First-principles data

[EAM (force field)] FePt₃Pd₈ (P2/m, No. 10): bulk modulus K = 239 GPa
[PBEsol] ordered Ba₀.₅Sr₀.₅O₂ (C2/m, No. 12), at 12 GPa: bulk modulus K = 137 GPa
[r2SCAN] Ti2AuNiCu2In2 (P-4m2): bulk modulus K = 143 GPa
[PBEsol] SrAuZn₂Ga (I4mm, No. 107): bulk modulus K = 69 GPa
[PET-OMat-S (machine-learned potential)] SrPd2ZnAl (I-4m2): bulk modulus K = 68 GPa
[PET-MAD-S 1.6 (machine-learned potential)] Sr₄Zn₃Si (Pmm2, No. 25): bulk modulus K = 29 GPa
[r2SCAN] HfRhSn (Pnma, No. 62): bulk modulus K = 132 GPa
[PET-OMAD-S (machine-learned potential)] In₄SbSe₃ (I4/mmm, No. 139): bulk modulus K = 57 GPa
[PET-MAD-S 1.6 (machine-learned potential)] Ca2AgBiTe4 (P2/m): bulk modulus K = 42 GPa
[SevenNet-l3i5 (machine-learned potential)] IrCu₄ (Immm, No. 71): bulk modulus K = 197 GPa
[PET-OMat-S (machine-learned potential)] WRh₇ (Fm3̄m, No. 225): bulk modulus K = 258 GPa
[r2SCAN] V2ZrCo3 (P4/mmm) (remark: doubtful): bulk modulus K = 176 GPa
[PET-OMat-S (machine-learned potential)] V₈Zn (I4/mmm, No. 139): bulk modulus K = 161 GPa
[PBEsol] ordered Mg₀.₂₅Zn₀.₇₅S₀.₅Se₀.₅ (Pmm2, No. 25), on the lattice of CdZn3S2Se2: bulk modulus K = 60 GPa
[r2SCAN] Zr₂CdN (Cmcm, No. 63), on the lattice of Zr2ZnN: bulk modulus K = 201 GPa
[r2SCAN] Cu₃ClI₂ (Imm2, No. 44): bulk modulus K = 46 GPa
[MACE-MPA-0 (machine-learned potential)] Au₇Ni₂In₂ (Immm, No. 71): bulk modulus K = 112 GPa
[PBEsol] ordered Mg₀.₅Cd₀.₅Se (Amm2, No. 38), on the lattice of MgCdTe2: bulk modulus K = 13 GPa
[PET-OMat-S (machine-learned potential)] NaLaIn₂I₆ (R3, No. 146): bulk modulus K = 11 GPa
[PET-OMAD-S (machine-learned potential)] Hf₃ZrCN₂ (R3m, No. 160): bulk modulus K = 186 GPa
[PET-OMat-S (machine-learned potential)] Mg3Pt2Ga4 (C2/m): bulk modulus K = 83 GPa
[Stillinger-Weber (force field)] Zn3HgS3Se (Amm2): bulk modulus K = 86 GPa
[MACE-MPA-0 (machine-learned potential)] AgNa₂AsS₄ (Pmn2₁, No. 31): bulk modulus K = 22 GPa
[rVV10] uranium nitride bromide (P4/nmm, No. 129): bulk modulus K = 45 GPa